Zr3Cu (space group P4/mmm) / GGA-PBEsol / enthalpy of formation: -0.09 eV atom⁻¹